According to r2SCAN, AuBi₂O₄Pr in P4/mmm, #123 has an energy of formation of -1.76 eV/atom. At the PBE level, Li3B2H in Cmcm shows an energy of formation of -0.13 eV/atom. According to r2SCAN, antiperovskite InNSc₃ in Pm3̄m, #221 has a phonon-limited resistivity at 300 K along the best direction in r2SCAN of 21.49 μΩ cm. At the vdW-DF3-opt2 level, KS₆Ta₃ in P6̄2m, #189 shows a volume of 23.1 Å³/atom. According to r2SCAN, bismuth zinc titanate in R3, #146 has a density of 8.15 g/cm³, an energy above competing phases of 31 meV/atom and a cohesive energy of 4.74 eV/atom. At the r2SCAN level, Sr2AgBiSe4 in Cmmm shows an electronic permittivity of 9.95. According to r2SCAN+rVV10, magnesium indium telluride in I4̄2m, #121 has a lowest optical vibration at Γ of 49 cm⁻¹ and a highest vibration at Γ, with the longitudinal shift of 267 cm⁻¹. At the r2SCAN level, zinc metaarsenite in P2₁/c, #14 shows a density-of-states mass of the electrons of 2.89 mₑ, an electron mass in the lightest direction of 0.66 mₑ, an electron mass in the heaviest direction of 11.11 mₑ, an electrons' distance to the next band at their edge of 0.05 eV, a density-of-states mass of the holes of 5.50 mₑ and a hole mass in the lightest direction of 2.10 mₑ.